Computed values

In$_{3}$Al$_{2}$N$_{4}$As (space group No. 160) / PBEsol (remark: doubtful) / electronic density of states near the Fermi level (within about 0.2 eV): 0.054 states/eV per atom